Calculated properties

| formula | symmetry | case | theory | mean LTC at 300 K (phonon Boltzmann equation, machine-learned force field) [W/(m K)] | largest principal value of the lattice thermal conductivity tensor at 300 K (machine learning interatomic potential, phonon BTE) [W/(m K)] | phonon thermal conductivity κ_ph in the direction where it is lowest, from the Boltzmann equation with an ML potential at 300 K [W/(m K)] | κ_L,max/κ_L,min at 300 K (MLIP, BTE) | orientation-averaged phonon thermal conductivity at 300 K excluding phonon-isotope scattering (BTE with MLIP force constants) [W/(m K)] | MLIP-BTE average phonon linewidth normalized by frequency at 300 K [%] |
|---|---|---|---|---|---|---|---|---|---|
| SrCdAsF | P4/nmm | temperature: 300 | Boltzmann equation in PET-MAD, on a structure that the potential relaxed and DFT didn't | 2.20 | 2.58 | 1.43 | 1.80 | 2.20 | 3.6 |
| Cu3PSe4 | Pmn21, no. 31 | temperature: 300 | Boltzmann equation in PET-MAD, on a structure that the potential relaxed and DFT didn't | 2.91 | 3.17 | 2.59 | 1.22 | 2.92 | 3.4 |